First-principles data

interstitial O in a stack of amorphous HfO2 and amorphous SiO2 between TiN(001) electrodes with 1.7 more O per nm² (10.5 Å from the electrode's outer plane at interface 1 (with the amorphous HfO2) and 1.7 Å from the boundary between the oxides, in the amorphous HfO2, 8.6×10¹³ per cm²) was studied in LAK (remark: one site in one model; the defect moves or rebonds away from this site; the charge is unsure), where its formal charge state of the defect at the electrode's E$_{F}$ equals -2 e.
halite-type AlN with chromium replacing 16.7% of the host cations (fully relaxed Al$_{40}$Cr$_{8}$N$_{48}$ supercell, one special quasi-random structure) was studied in HSE06 on r2SCAN+rVV10 geometries (remark: not checked against measurements; an electronic state is unsure), where its valence band edge relative to the wurtzite VBM, with levels aligned at the anions equals -1.04 eV and its ΔE$_{c}$ relative to wurtzite (anion-aligned) equals 0.84 eV.
the gas-phase reaction MoMe5 → MoMe4 + Me was studied in a collision-limit estimate on r2SCAN-D4//PBE0-D3(BJ) (remark: not checked against measurements), where its log10 k$_{∞}$ (s⁻¹), upper bound, 200 °C equals 5.0, its log10 k$_{∞}$ (s⁻¹), upper bound, 300 °C equals 7.3 and its log10 k$_{∞}$ (s⁻¹), upper bound, 400 °C equals 8.9.
Within PBE0-D3(BJ)//ωB97X-D3(BJ), the gas-phase dissociative ionization e⁻ + GeMe3(Me-amd) → GeMe3 + Me-amd⁺ (rearranged) + 2 e⁻ (Me-amd: N,N'-dimethylacetamidinato) (remark: not checked against measurements) is found to have a thermodynamic threshold energy at 0 K of 11.44 eV.
Ba3Ge5 in Cmcm (r2SCAN structure, axes b < a < c) was studied in r2SCAN + spin-orbit coupling + Boltzmann transport with a constant mean free path (remark: the same calculation in r2SCAN missed its lab check; a component's sign depends on the scattering that is assumed), where its ordinary R$_{H}$ (B ∥ a, B → 0, 295 K) equals 4.62 ×10⁻¹⁰ m³/C, its ordinary Hall coefficient R$_{0}$ at 295 K in a weak field parallel to b (negative for electron-like carriers) equals 5.29 ×10⁻¹⁰ m³/C, its ordinary part of the weak-field Hall coefficient at 295 K for H//c (R$_{H}$ < 0 if electron-like) equals -2.36 ×10⁻¹⁰ m³/C and its orientationally averaged weak-field ordinary Hall coefficient at 295 K equals 2.51 ×10⁻¹⁰ m³/C.
Within rev-vdW-DF2, the decomposition of surface-bound CH$_{3}$C(C)C(CH$_{3}$)CO to surface-bound CH$_{2}$C(C)C(CH$_{3}$)CO and hydrogen adatom on Ru(10$\bar{1}$5) (remark: not checked against measurements) is found to have a reaction energy E$_{rxn}$, non-interacting separate adsorbates of -0.57 eV.
a stack of orthorhombic Hf0.5Zr0.5O2 between TiN(111) electrodes (interface-2) was studied in LAK (remark: one small model of the interface; the same calculation in HSE06 failed its lab check on electron barriers), where its barrier for holes between the metal Fermi level and the oxide valence band edge equals 4.04 eV.
Within rev-vdW-DF2, NiCl$_{2}$ on the mixed aluminum/nickel-terminated NiAl (110) surface (remark: this method missed its lab check on binding energies) is found to have a harmonic Gibbs free energy of adsorption at 10 Pa and 200 °C of -1.83 eV, a harmonic Gibbs free energy of adsorption at 10 Pa and 300 °C of -1.58 eV and a harmonic Gibbs free energy of adsorption at 10 Pa and 400 °C of -1.32 eV.
Within r2SCAN-D4//ωB97X-D3(BJ), the gas-phase dissociative ionization e⁻ + GeEtCl2 → GeCl2 + C2H5⁺ + 2 e⁻ (remark: not checked against measurements) is found to have a thermodynamic threshold energy at 0 K of 9.41 eV.
Slip by 1/2[1-10] on (111) in Ge in Fd-3m (in the shuffle set, under 2% compressive biaxial strain in the plane) was studied in HSE06 on r2SCAN geometries (remark: not checked against measurements; the cell has little or no gap), where its unstable SFE with both in-plane and out-of-plane relaxation equals 1457 mJ/m².
An In atom (neighbours O at 2.02, 2.12, 2.14 and 2.39 Å; nearest metal Zn at 2.93 Å; 1.66 Å from the defect) with the most spin in its sphere at an O vacancy (charge +1; the missing O was bonded to 2 In and 2 Zn; nearest metals In at 1.7 Å, In at 2.1 Å, Zn at 2.4 Å, Zn at 2.7 Å and Zn at 2.9 Å) in amorphous mixed oxide of indium, gallium and zinc in the atomic proportions 5:1:6 was studied in LAK on r2SCAN geometries (remark: not checked against measurements; a learned potential made the glass; it may ionize in a larger cell; the isotropic part lacks core polarization; this form is never the stable one in HSE06), where its ¹¹⁵In Fermi contact hyperfine coupling equals 3270 MHz, its weakest principal hyperfine coupling to the indium-115 nucleus equals 3185 MHz, its A$_{mid}$(¹¹⁵In) (hyperfine principal value of intermediate magnitude) equals 3190 MHz and its A$_{max}$(¹¹⁵In) (hyperfine principal value of largest magnitude) equals 3436 MHz.
Within ωB97M-V/SMD//B3LYP-D4 with 12 explicit outer waters, the aqueous half-reaction [PtCl3(OH)3]²⁻ + 2 H⁺ + 2 e⁻ ⇌ [PtCl3(OH)]²⁻ + 2 H2O (remark: the method's mean absolute error on like measurements is 0.19 V) is found to have an E⁰ vs. standard hydrogen electrode of 1.08 V.
Within HSE06 (relaxed in HSE06), nitrogen substituting for oxygen in amorphous InGaZnO$_{4}$ (E$_{F}$ = E$_{C}$, μ = ½E(N$_{2}$) and ½E(O$_{2}$), site with original d(O–Ga) = 1.89 Å, d(O–Zn) = 1.95 Å, d(O–In) = 2.12 Å) (remark: a learned potential made the glass; not checked against measurements, and a related check on crystals missed; one site in one model) is found to have an E$_{form}$, charge state 0 of 4.74 eV and an E$_{form}$, charge state -1 of 3.80 eV.
Within r2SCAN meta-GGA, the Na–vacancy complex (NaMg–VO) in rock-salt MgO (lowest-energy configuration for each charge state) (remark: not checked against measurements) is found to have a minimum principal component of the elastic dipole tensor, charge state -1, Fermi level at the valence band maximum (positive for expansion) of 6.1 eV, an intermediate principal double-force moment of the defect (elastic dipole, positive = expansive), charge -1, Fermi level at the top of the valence band of 8.5 eV and a largest principal value of the elastic dipole tensor in charge state -1 with the Fermi level at the VBM (positive for lattice expansion) of 8.5 eV.
The reaction Ti-O + H2O → Ti-OH + H-O of one molecule with one Ti-O bond in TiO$_{2}$ (amorphous) (lowest of all such bonds tested) was studied in r2SCAN+rVV10 (remark: this method missed its lab check on reaction energies; a learned potential made the glass; the search is unsure in glasses with a metal; the attacked bond doesn't fully break), where its overall reaction energy from the free gas molecule and guest-free glass to the product (negative if downhill) equals -0.90 eV.
Within PBE0-D3(BJ) on r2SCAN+rVV10 geometries, one H2 molecule in organosilicate glass (SiCOH) with CH3/Si = 2/3 (Si$_{27}$C$_{18}$O$_{45}$H$_{54}$ model) (remark: not checked against measurements; the glass is a bond-switching model; in some cells the top is approximate, as no saddle converged) is found to have a permeation energy barrier ΔE$_{perm}$ (top of the easiest pathway through the glass, with the free gas as zero), median value for 5 cells of 0.03 eV and a median migration energy E$_{m}$ of 5 model cells (deepest site to the peak of the lowest-barrier path across the glass) of 0.17 eV.